La6RuPdPt2 [R3] was studied in r2SCAN, where its interband ε2 (3 eV) equals 11 and its interband ε2 (5 eV) equals 6.7.
NiCu3 [I4/mmm] was studied in r2SCAN, where its interband ε2 (3 eV) equals 10 and its interband ε2 (5 eV) equals 4.9.